First-principles data

amorphous In-Ga-Zn oxide (In:Ga:Zn = 2:1:3), O atom (bonded to 2 In, 1 Ga and 1 Zn; to 1 In, 1 Ga and 1 Zn without the defect; 3.75 Å from the defect) at an O vacancy holding one H (charge +1; as H on metal; the missing O was bonded to 1 Ga and 2 Zn; nearest metals Ga at 1.8 Å, Zn at 1.9 Å, Zn at 2.1 Å, Zn at 2.9 Å and Ga at 3.3 Å) by r2SCAN (remark: not checked against measurements; a learned potential made the glass; without the cell's charged background, about 0.2 eV higher per unit of positive charge; with the core hole its sign may differ) -> initial-state O 1s core-level binding energy shift relative to the O average in the defect-free film 0.08 eV, defect-induced initial-state shift in the O 1s binding energy of the same atom 0.07 eV
reaction Ir(EtCp)(chd)* + O* → Ir(chd)* + cyclo[C(CH2CH3)(O)CHCHCHCH]* on Ir(100), chd: 1,3-cyclohexadiene by harmonic transition-state theory on RPBE//rev-vdW-DF2 (remark: DFT didn't follow the whole path) -> log10 of the backward rate constant in site⁻¹ s⁻¹ at 300 °C and unit coverages -15.7